{"formula": "KRb7H2Cl2Br4", "sg": "Cm", "xc": "HSE06 hybrid DFT", "K–neighbour distance averaged over the 6 closest atoms [Å]": 3.297, "Rb–neighbour distance averaged over the 6 closest atoms [Å]": 3.347}
{"formula": "NaKCsI3", "sg": "C2/m", "xc": "r2SCAN meta-GGA", "K–neighbour distance averaged over the 6 closest atoms [Å]": 3.500, "Na–neighbour distance averaged over the 6 closest atoms [Å]": 3.381}
{"formula": "K7RbH2Cl2Br4", "sg": "Cm", "xc": "HSE06 hybrid DFT", "K–neighbour distance averaged over the 6 closest atoms [Å]": 3.217, "Rb–neighbour distance averaged over the 6 closest atoms [Å]": 3.277}
{"formula": "ScK2SbTe4", "sg": "P2/m", "xc": "r2SCAN meta-GGA", "K–neighbour distance averaged over the 6 closest atoms [Å]": 3.523}